First-principles data

DFT (r2SCAN) run on Nb3ZrC4 (space group No. 166) finished: width of hyperbolic range = 0.00 eV, mean interband ε2 from 800 to 2500 nm = 25